[DD-PBE0 + transition-state theory with r²SCAN prefactors] oxygen vacancy in amorphous indium–gallium–zinc oxide (In:Ga:Zn atomic ratio 1:3:6), model 6 (154 atoms/cell) (remark: a learned potential made the glass; not checked against measurements; corrected for the glass's own relaxation): log10 of the defect's diffusivity in cm²/s (at 100 °C, Fermi level at the conduction band minimum, with trapping at charge 0) = -33.9, log10 of the defect's diffusivity in cm²/s (at 200 °C, Fermi level at the conduction band minimum, with trapping at charge 0) = -27.3, log10 of the defect's diffusivity in cm²/s (at 300 °C, Fermi level at the conduction band minimum, with trapping at charge 0) = -23.0, log10 of the defect's diffusivity in cm²/s (at 400 °C, Fermi level at the conduction band minimum, with trapping at charge 0) = -20.0